Simulation summary

Rb4NaTa5O15 [Pm] by r²SCAN with spin-orbit coupling => Rashba character of the spin texture around the conduction band minimum in r²SCAN 63 %, uniaxial spin fraction at the CB edge (r2SCAN) 81 %, overall weight of one spin axis in the CB-edge spin texture with the r2SCAN meta-GGA 81 %, r2SCAN VBM valley splitting 0.000 meV